{"formula": "PbGeCSi", "sg": "R3m", "case": "(11-20) surface, 7.7 Å film", "xc": "PBE", "vacuum work function [eV]": 4.20}